First-principles data

Calculations on a Zn atom (with a share of the trapped electrons; neighbours O at 2.03, 2.13 and 2.15 Å; nearest metal Ga at 2.51 Å; 1.64 Å from the defect) at an O vacancy holding one H (charge -1; as H on metal; the missing O was bonded to 1 Ga and 2 Zn; nearest metals Zn at 1.6 Å, Ga at 1.7 Å, Zn at 2.1 Å, Zn at 2.8 Å and Zn at 3.7 Å) in low-density amorphous structure of InGaZnO4 at 5.24 grams per cubic centimetre with HSE06 ΔSCF on r²SCAN geometries (remark: not checked against measurements; a learned potential made the glass; it may ionize in a larger cell; metals trap two of the electrons, and in HSE06 such forms are almost never as stable as charge +1; without the cell's charged background, about 0.2 eV higher per unit of positive charge) yield a core-level Zn 2p binding-energy shift (relative to its element's mean in the defect-free film) of -0.10 eV.
With HSE06 ΔSCF on r²SCAN geometries, we obtain for a Zn atom (neighbours O at 1.89, 1.94 and 1.98 Å; H at 1.67 Å; nearest metal Zn at 2.99 Å; 1.67 Å from the defect) at an O vacancy holding one H (charge -1; as H on metal; the missing O was bonded to 3 In and 1 Zn; nearest metals Zn at 1.8 Å, In at 2.2 Å, In at 2.7 Å, In at 2.8 Å and In at 3.4 Å) in amorphous InGaZnO_x (In/Ga/Zn molar ratio 2/1/1) (remark: not checked against measurements; a learned potential made the glass; it may ionize in a larger cell; metals trap two of the electrons, and in HSE06 such forms are almost never as stable as charge +1; without the cell's charged background, about 0.2 eV higher per unit of positive charge) a core-level Zn 2p binding-energy shift (relative to its element's mean in the defect-free film) of 0.28 eV.
With LAK ΔSCF on r²SCAN geometries, we obtain for a Zn atom (neighbours O at 1.91, 2.04 and 2.04 Å; H at 1.71 Å; nearest metal Zn at 2.78 Å; 1.71 Å from the defect) at an O vacancy holding two H (charge +2; as one H on metal and a hydroxyl; the missing O was bonded to 1 In, 1 Ga and 2 Zn; nearest metals Zn at 1.8 Å, Zn at 2.0 Å, Ga at 2.2 Å, In at 2.9 Å and Zn at 3.3 Å) in amorphous In-Ga-Zn oxide (In:Ga:Zn = 2:1:2) (remark: not checked against measurements; a learned potential made the glass; without the cell's charged background, about 0.2 eV higher per unit of positive charge) a core-level Zn 2p binding-energy shift (relative to its element's mean in the defect-free film) of 0.50 eV.
With HSE06 ΔSCF on r²SCAN geometries, we obtain for a Zn atom (with a share of the trapped electrons; neighbours O at 1.99, 2.04 and 2.05 Å; nearest metal Zn at 2.37 Å; 2.03 Å from the defect) at interstitial H (charge -1; as a hydroxyl; nearest metals Zn at 2.0 Å, Zn at 2.2 Å, Zn at 2.6 Å, In at 2.6 Å and Zn at 2.7 Å) in In-Zn-O in the amorphous phase (In:Zn at. ratio 1:3) (remark: not checked against measurements; a learned potential made the glass; it may ionize in a larger cell; metals trap two of the electrons, and in HSE06 such forms are almost never as stable as charge +1; without the cell's charged background, about 0.2 eV higher per unit of positive charge) a core-level Zn 2p binding-energy shift (relative to its element's mean in the defect-free film) of -0.55 eV.
Calculations on a Zn atom (neighbours O at 1.92, 1.98, 2.01 and 2.49 Å; H at 1.68 Å; nearest metal Ga at 2.87 Å; 1.68 Å from the defect) at interstitial H (charge -1; as H on metal; nearest metals Zn at 1.7 Å, Ga at 1.7 Å, Ga at 3.1 Å, Ga at 3.4 Å and Zn at 3.5 Å) in amorphous In-Ga-Zn oxide (In:Ga:Zn = 2:2:1) with LAK ΔSCF on r²SCAN geometries (remark: not checked against measurements; a learned potential made the glass; usually not the lowest form at this charge; without the cell's charged background, about 0.2 eV higher per unit of positive charge) yield a core-level Zn 2p binding-energy shift (relative to its element's mean in the defect-free film) of -0.12 eV.
Calculations on a Zn atom (neighbours O at 1.92, 1.94, 2.06 and 2.24 Å; nearest metal Zn at 3.12 Å; 1.92 Å from the defect) at an O vacancy (charge +2; the missing O was bonded to 1 In and 3 Zn; nearest metals Zn at 1.9 Å, In at 2.1 Å, Zn at 2.2 Å, Zn at 3.1 Å and Zn at 3.2 Å) in In-Zn-O in the amorphous phase (In:Zn at. ratio 1:1) with r²SCAN ΔSCF (remark: not checked against measurements; a learned potential made the glass; without the cell's charged background, about 0.2 eV higher per unit of positive charge) yield a core-level Zn 2p binding-energy shift (relative to its element's mean in the defect-free film) of 0.64 eV.
With LAK ΔSCF on r²SCAN geometries, we obtain for a Zn atom (neighbours O at 1.93, 1.95, 1.96 and 2.05 Å; nearest metal Zn at 3.02 Å; 2.3 Å from the defect) at interstitial H (charge +1; as a hydroxyl; nearest metals Zn at 2.3 Å, In at 2.6 Å, In at 2.8 Å, In at 2.9 Å and Zn at 3.2 Å) in In-Zn-O in the amorphous phase (In:Zn at. ratio 1:2) (remark: not checked against measurements; a learned potential made the glass; without the cell's charged background, about 0.2 eV higher per unit of positive charge) a core-level Zn 2p binding-energy shift (relative to its element's mean in the defect-free film) of -0.05 eV.
Calculations on a Zn atom (neighbours O at 1.94, 1.95, 1.97 and 2.00 Å; nearest metal Zn at 2.85 Å; 3.74 Å from the defect) at interstitial H (charge +1; as a hydroxyl; nearest metals Zn at 2.5 Å, Zn at 2.6 Å, In at 2.7 Å, In at 3.0 Å and Zn at 3.3 Å) in amorphous InGaZnO_x (In/Ga/Zn molar ratio 5/1/6) with r²SCAN ΔSCF (remark: not checked against measurements; a learned potential made the glass; without the cell's charged background, about 0.2 eV higher per unit of positive charge) yield a core-level Zn 2p binding-energy shift (relative to its element's mean in the defect-free film) of -0.54 eV.
Calculations on a Zn atom (bonded to 3 O at 1.86 to 2.05 Å; 2.5 Å from the defect's centre; 1.9 Å into the amorphous In3GaZn2O8 from the interface) at an O vacancy with added F (charge +1; 2.6 Å into the amorphous In3GaZn2O8 from the interface) in a stack of amorphous Al2O3 on amorphous In3GaZn2O8 with HSE06 ΔSCF (remark: atoms' shifts narrowly missed their lab check; one small model of the interface) yield a core-level Zn 2p binding-energy shift (relative to the mean line inside the amorphous In3GaZn2O8 without the defect) of 0.80 eV.
Calculations on a Zn atom (neighbours O at 1.80, 1.88 and 1.98 Å; nearest metal Zn at 2.71 Å; 2.51 Å from the defect) at an O vacancy (charge +2; the missing O was bonded to 2 Ga and 2 Zn; nearest metals Ga at 1.8 Å, Ga at 2.4 Å, Zn at 2.5 Å, Zn at 2.8 Å and Zn at 2.8 Å) in Ga-Zn-O in the amorphous phase (Ga:Zn at. ratio 1:1) with r²SCAN ΔSCF (remark: not checked against measurements; a learned potential made the glass; includes a lasting rearrangement of the glass; without the cell's charged background, about 0.2 eV higher per unit of positive charge) yield a core-level Zn 2p binding-energy shift (relative to its element's mean in the defect-free film) of 0.42 eV.
Calculations on a Zn atom (bonded to 3 O at 1.97 to 2.09 Å and 1 C at 2.04 Å; bonded to the added C; 3.8 Å into the amorphous InGaZn4O7 from the interface) at C on O's site with added H (charge 0; spin moment 1 μB; 1.4 Å into the amorphous InGaZn4O7 from the interface) in a stack of amorphous Al2O3 on amorphous InGaZn4O7 with PBEsol ΔSCF on HSE06 geometries (remark: atoms' shifts narrowly missed their lab check; one small model of the interface; the mean of any spin-split line; includes a wider rearrangement of the stack; a lower structure may be missing) yield a core-level Zn 2p binding-energy shift (relative to the mean line inside the amorphous InGaZn4O7 without the defect) of -0.10 eV.
With LAK ΔSCF on r²SCAN geometries, we obtain for a Zn atom (neighbours O at 1.90, 1.96 and 2.03 Å; H at 1.66 Å; nearest metal Zn at 2.71 Å; 1.66 Å from the defect) at interstitial H (charge -1; as H on metal; nearest metals Zn at 1.7 Å, Zn at 1.9 Å, In at 2.5 Å, Zn at 2.6 Å and Zn at 2.7 Å) in In-Zn-O in the amorphous phase (In:Zn at. ratio 1:5) (remark: not checked against measurements; a learned potential made the glass; usually not the lowest form at this charge; without the cell's charged background, about 0.2 eV higher per unit of positive charge) a core-level Zn 2p binding-energy shift (relative to its element's mean in the defect-free film) of -0.44 eV.